DFT results

antifluorite diiridium phosphide by r2SCAN meta-GGA => phonon-limited resistivity at 300 K along the best direction in r2SCAN 3.83 μΩ cm, ratio of the highest to the lowest resistivity by direction in r2SCAN 1, phonon-limited resistivity at 77 K by Ziman's formula 0.62 μΩ cm, rise of the phonon-limited resistivity with temperature at 300 K in r2SCAN 0.37 % per K, Drude lifetime of the electrons at 300 K in r2SCAN 20.3 fs, plasma energy in r2SCAN 7.94 eV
Be2Ir2Th [I4/mmm] by r2SCAN meta-GGA => phonon-limited resistivity at 300 K along the best direction in r2SCAN 10.84 μΩ cm, ratio of the highest to the lowest resistivity by direction in r2SCAN 2.15, phonon-limited resistivity at 77 K by Ziman's formula in r2SCAN 3.04 μΩ cm, rise of the phonon-limited resistivity with temperature at 300 K in r2SCAN 0.373 % per K, Drude lifetime of the electrons at 300 K in r2SCAN 14.8 fs, plasma energy in r2SCAN 4.43 eV
Be8Cu7Rh [Pm-3m] by r2SCAN meta-GGA => phonon-limited resistivity at 300 K along the best direction in r2SCAN 9.78 μΩ cm, ratio of the highest to the lowest resistivity by direction in r2SCAN 1, phonon-limited resistivity at 77 K by Ziman's formula in r2SCAN 1.17 μΩ cm, rise of the phonon-limited resistivity with temperature at 300 K 0.412 % per K, Drude lifetime of the electrons at 300 K in r2SCAN 9.2 fs, plasma energy in r2SCAN 7.36 eV
AcTe [Fm-3m] by r2SCAN meta-GGA => phonon-limited resistivity at 300 K along the best direction in r2SCAN 31.07 μΩ cm, ratio of the highest to the lowest resistivity by direction in r2SCAN 1, phonon-limited resistivity at 77 K by Ziman's formula in r2SCAN 7.19 μΩ cm, rise of the phonon-limited resistivity with temperature at 300 K in r2SCAN 0.34 % per K, Drude lifetime of the electrons at 300 K in r2SCAN 5.7 fs, plasma energy in r2SCAN 5.27 eV
Lu3Si3B2H [P-62m] by r2SCAN meta-GGA => phonon-limited resistivity at 300 K along the best direction in r2SCAN 34.33 μΩ cm, ratio of the highest to the lowest resistivity by direction in r2SCAN 1.1, phonon-limited resistivity at 77 K by Ziman's formula in r2SCAN 3.93 μΩ cm, rise of the phonon-limited resistivity with temperature at 300 K 0.42 % per K, Drude lifetime of the electrons at 300 K in r2SCAN 9.7 fs, plasma energy in r2SCAN 3.72 eV
Cd2Pd2Ba [I4/mmm] by r2SCAN meta-GGA => phonon-limited resistivity at 300 K along the best direction in r2SCAN 10.55 μΩ cm, ratio of the highest to the lowest resistivity by direction in r2SCAN 2.01, phonon-limited resistivity at 77 K by Ziman's formula in r2SCAN 2.68 μΩ cm, rise of the phonon-limited resistivity with temperature at 300 K in r2SCAN 0.34 % per K, Drude lifetime of the electrons at 300 K 20.8 fs, plasma energy in r2SCAN 4.31 eV
RbRu2P2 [I4/mmm] by r2SCAN meta-GGA => phonon-limited resistivity at 300 K along the best direction in r2SCAN 16.37 μΩ cm, ratio of the highest to the lowest resistivity by direction in r2SCAN 6.19, phonon-limited resistivity at 77 K by Ziman's formula in r2SCAN 2.36 μΩ cm, rise of the phonon-limited resistivity with temperature at 300 K in r2SCAN 0.406 % per K, Drude lifetime of the electrons at 300 K 20.0 fs, plasma energy in r2SCAN 3.28 eV
PtGa [P213] by r2SCAN meta-GGA => phonon-limited resistivity at 300 K along the best direction in r2SCAN 28.27 μΩ cm, ratio of the highest to the lowest resistivity by direction in r2SCAN 1, phonon-limited resistivity at 77 K by Ziman's formula 5.50 μΩ cm, rise of the phonon-limited resistivity with temperature at 300 K in r2SCAN 0.349 % per K, Drude lifetime of the electrons at 300 K in r2SCAN 15.9 fs, plasma energy in r2SCAN 3.30 eV
Mg2BaSi2 [I4/mmm] by r2SCAN meta-GGA => phonon-limited resistivity at 300 K along the best direction in r2SCAN 59.71 μΩ cm, ratio of the highest to the lowest resistivity by direction in r2SCAN 1.34, phonon-limited resistivity at 77 K by Ziman's formula in r2SCAN 8.98 μΩ cm, rise of the phonon-limited resistivity with temperature at 300 K 0.37 % per K, Drude lifetime of the electrons at 300 K in r2SCAN 19.6 fs, plasma energy in r2SCAN 1.96 eV
Y2MgH2 [I4/mmm] by r2SCAN meta-GGA => phonon-limited resistivity at 300 K along the best direction in r2SCAN 20.75 μΩ cm
Rh2Ca3H9 [P-3m1] by r2SCAN meta-GGA => phonon-limited resistivity at 300 K along the best direction in r2SCAN 51.86 μΩ cm, ratio of the highest to the lowest resistivity by direction in r2SCAN 1.7, phonon-limited resistivity at 77 K by Ziman's formula in r2SCAN 6.08 μΩ cm, rise of the phonon-limited resistivity with temperature at 300 K in r2SCAN 0.563 % per K, Drude lifetime of the electrons at 300 K in r2SCAN 10.7 fs, plasma energy in r2SCAN 2.75 eV
Pt2NiZr [P4/mmm] by r2SCAN meta-GGA => phonon-limited resistivity at 300 K along the best direction in r2SCAN 12.12 μΩ cm, ratio of the highest to the lowest resistivity by direction in r2SCAN 1.11, phonon-limited resistivity at 77 K by Ziman's formula in r2SCAN 2.16 μΩ cm, rise of the phonon-limited resistivity with temperature at 300 K in r2SCAN 0.36 % per K, Drude lifetime of the electrons at 300 K 62.7 fs, plasma energy in r2SCAN 2.45 eV
La2ON [R-3m] by r2SCAN meta-GGA => phonon-limited resistivity at 300 K along the best direction in r2SCAN 18.60 μΩ cm, ratio of the highest to the lowest resistivity by direction in r2SCAN 1.02, phonon-limited resistivity at 77 K by Ziman's formula in r2SCAN 1.82 μΩ cm, rise of the phonon-limited resistivity with temperature at 300 K 0.40 % per K, Drude lifetime of the electrons at 300 K in r2SCAN 9.5 fs, plasma energy in r2SCAN 5.23 eV
ScAlC [Cmcm] by r2SCAN meta-GGA => phonon-limited resistivity at 300 K along the best direction in r2SCAN 12.01 μΩ cm, ratio of the highest to the lowest resistivity by direction in r2SCAN 2.64, phonon-limited resistivity at 77 K by Ziman's formula in r2SCAN 1.14 μΩ cm, rise of the phonon-limited resistivity with temperature at 300 K in r2SCAN 0.48 % per K, Drude lifetime of the electrons at 300 K in r2SCAN 35.0 fs, plasma energy in r2SCAN 2.64 eV
RhCaH3 [Pm-3m] by r2SCAN meta-GGA => phonon-limited resistivity at 300 K along the best direction in r2SCAN 1.93 μΩ cm, ratio of the highest to the lowest resistivity by direction in r2SCAN 1, phonon-limited resistivity at 77 K by Ziman's formula in r2SCAN 0.14 μΩ cm, rise of the phonon-limited resistivity with temperature at 300 K in r2SCAN 0.724 % per K, Drude lifetime of the electrons at 300 K in r2SCAN 66.2 fs, plasma energy in r2SCAN 6.19 eV
PtRhMgSc [F-43m] by r2SCAN meta-GGA => phonon-limited resistivity at 300 K along the best direction in r2SCAN 8.07 μΩ cm, ratio of the highest to the lowest resistivity by direction in r2SCAN 1, phonon-limited resistivity at 77 K by Ziman's formula in r2SCAN 1.26 μΩ cm, rise of the phonon-limited resistivity with temperature at 300 K in r2SCAN 0.37 % per K, Drude lifetime of the electrons at 300 K 27.2 fs, plasma energy in r2SCAN 4.72 eV
NbTaC [P3m1] by r2SCAN meta-GGA => phonon-limited resistivity at 300 K along the best direction in r2SCAN 16.43 μΩ cm, ratio of the highest to the lowest resistivity by direction in r2SCAN 1.23, phonon-limited resistivity at 77 K by Ziman's formula in r2SCAN 2.13 μΩ cm, rise of the phonon-limited resistivity with temperature at 300 K in r2SCAN 0.416 % per K, Drude lifetime of the electrons at 300 K 23.2 fs, plasma energy in r2SCAN 3.35 eV
ZnLi2Si [P63/mmc] by r2SCAN meta-GGA => phonon-limited resistivity at 300 K along the best direction in r2SCAN 15.98 μΩ cm, ratio of the highest to the lowest resistivity by direction in r2SCAN 4.64, phonon-limited resistivity at 77 K by Ziman's formula in r2SCAN 2.20 μΩ cm, rise of the phonon-limited resistivity with temperature at 300 K 0.406 % per K, Drude lifetime of the electrons at 300 K in r2SCAN 25.9 fs, plasma energy in r2SCAN 2.95 eV
LaRh3C [Pm-3m] by r2SCAN meta-GGA => phonon-limited resistivity at 300 K along the best direction in r2SCAN 31.09 μΩ cm, ratio of the highest to the lowest resistivity by direction in r2SCAN 1, phonon-limited resistivity at 77 K by Ziman's formula in r2SCAN 5.46 μΩ cm, rise of the phonon-limited resistivity with temperature at 300 K in r2SCAN 0.37 % per K, Drude lifetime of the electrons at 300 K in r2SCAN 17.5 fs, plasma energy in r2SCAN 3.00 eV
Mg3Ti2B10 [P6/mmm] by r2SCAN meta-GGA => phonon-limited resistivity at 300 K along the best direction in r2SCAN 6.34 μΩ cm, ratio of the highest to the lowest resistivity by direction in r2SCAN 4.84, phonon-limited resistivity at 77 K by Ziman's formula in r2SCAN 0.12 μΩ cm, rise of the phonon-limited resistivity with temperature at 300 K 0.64 % per K, Drude lifetime of the electrons at 300 K in r2SCAN 26.9 fs, plasma energy in r2SCAN 4.60 eV
TcMoTa2 [Fm-3m] by r2SCAN meta-GGA => phonon-limited resistivity at 300 K along the best direction in r2SCAN 5.42 μΩ cm, ratio of the highest to the lowest resistivity by direction in r2SCAN 1, phonon-limited resistivity at 77 K by Ziman's formula in r2SCAN 0.65 μΩ cm, rise of the phonon-limited resistivity with temperature at 300 K in r2SCAN 0.377 % per K, Drude lifetime of the electrons at 300 K in r2SCAN 18.0 fs, plasma energy in r2SCAN 7.09 eV
AlGaYb [P63mc] by r2SCAN meta-GGA => phonon-limited resistivity at 300 K along the best direction in r2SCAN 13.91 μΩ cm, ratio of the highest to the lowest resistivity by direction in r2SCAN 2.9, phonon-limited resistivity at 77 K by Ziman's formula in r2SCAN 2.65 μΩ cm, rise of the phonon-limited resistivity with temperature at 300 K in r2SCAN 0.369 % per K, Drude lifetime of the electrons at 300 K in r2SCAN 61.8 fs, plasma energy in r2SCAN 2.11 eV
Au2BaKSb2 [P-3m1] by r2SCAN meta-GGA => phonon-limited resistivity at 300 K along the best direction in r2SCAN 14.70 μΩ cm, ratio of the highest to the lowest resistivity by direction in r2SCAN 1196.97, phonon-limited resistivity at 77 K by Ziman's formula in r2SCAN 4.49 μΩ cm, rise of the phonon-limited resistivity with temperature at 300 K in r2SCAN 0.35 % per K, Drude lifetime of the electrons at 300 K in r2SCAN 19.0 fs, plasma energy in r2SCAN 3.42 eV
Ga3SrLi [R-3m] by r2SCAN meta-GGA => phonon-limited resistivity at 300 K along the best direction in r2SCAN 32.17 μΩ cm, ratio of the highest to the lowest resistivity by direction in r2SCAN 2.33, phonon-limited resistivity at 77 K by Ziman's formula in r2SCAN 7.24 μΩ cm, rise of the phonon-limited resistivity with temperature at 300 K in r2SCAN 0.356 % per K, Drude lifetime of the electrons at 300 K in r2SCAN 10.3 fs, plasma energy in r2SCAN 3.46 eV